Calculations on LiMgInO3 in Imm2 with PET-OMat-S (machine-learned potential) yield a bulk modulus of 123 GPa. With DFT (r2SCAN), we obtain for CuAl2-type Ta2Ni a bulk modulus of 230 GPa. With DFT-PBEsol, we obtain for Ti3AuN in Pm-3m a bulk modulus of 198 GPa. Calculations on LaCu4Ag2 in I4/mmm with DFT-PBEsol yield a bulk modulus of 107 GPa. With DFT-PBEsol, we obtain for CuAgGa2Br8 in C2 a bulk modulus of 8 GPa. Calculations on ReNi8 in I4/mmm with DFT-PBEsol yield a bulk modulus of 252 GPa. With PET-OMat-S+D3(BJ) (machine-learned potential), we obtain for MgP2 in Pna21 a bulk modulus of 57 GPa. With DFT-PBEsol, we obtain for Sr2TiAlO6 in Fm-3m a bulk modulus of 173 GPa. With DFT (LDA), we obtain for Na2GeBr2Cl2 in Cmmm a bulk modulus of 22 GPa. In experiments on AgGaS2 (I-42d), the bulk modulus is 66.8 GPa. Calculations on silver thiogallate in Cc with DFT (r2SCAN) yield a bulk modulus of 69 GPa. Calculations on ScInGaAl3P6 in P3 with hybrid DFT (HSE06) yield a bulk modulus of 81 GPa. With DFT-PBEsol, we obtain for NbPt3 in Pm-3m a bulk modulus of 281 GPa. With DFT-PBEsol, we obtain for HfZr3P4 in Pm-3m a bulk modulus of 149 GPa. Calculations on Ir3PtRh4 in R-3m with DFT-PBEsol yield a bulk modulus of 331 GPa. With DFT-PBEsol, we obtain for lanthanum indate in P2_1/m a bulk modulus of 90 GPa. With MACE-MPA-0 (machine-learned potential), we obtain for TiFe4Au in F-43m a bulk modulus of 149 GPa. With DFT-PBEsol, we obtain for Zn7Se4S2Te in Cm a bulk modulus of 66 GPa. Calculations on ZrSc3Ag4Ga4 in C2/m with DFT-PBEsol yield a bulk modulus of 100 GPa. Calculations on YHfRuIr in I4/mmm with hybrid DFT (HSE06) yield a bulk modulus of 170 GPa. Calculations on In2Al2P3Sb in R3m with DFT-PBEsol yield a bulk modulus of 66 GPa. With DFT-PBEsol, we obtain for Ba2CoZnN in P4/mmm a bulk modulus of 60 GPa. With DFT-PBEsol, we obtain for CdTaN2 in P4/mmm a bulk modulus of 253 GPa. Calculations on Pd3Pt5 in Amm2 with PET-OMAD-S (machine-learned potential) yield a bulk modulus of 243 GPa. With DFT-PBEsol, we obtain for In5PSb4 in Imm2 a bulk modulus of 46 GPa. With HISS, we obtain for SrMgAg2In2 in P-3m1 a bulk modulus of 46 GPa. Calculations on TiCd2Sn in P4/mmm with DFT-PBEsol yield a bulk modulus of 90 GPa. With BLYP+SOC, we obtain for Cs4CuBr3 in Cmmm a bulk modulus of 8 GPa. With DFT-PBEsol, we obtain for Ca2NiPd in Fm-3m a bulk modulus of 59 GPa. Calculations on PtCu in Pmmn with DFT-PBEsol yield a bulk modulus of 224 GPa. With PET-OMat-S (machine-learned potential), we obtain for Mg6Ga3SiGe2 in C2 a bulk modulus of 52 GPa. With SevenNet-0 (machine-learned potential), we obtain for V6CN2 in P-31m a bulk modulus of 293 GPa. Calculations on Ti2FeIr2PtAl2 in P-4m2 with MACE-MPA-0 (machine-learned potential) yield a bulk modulus of 218 GPa.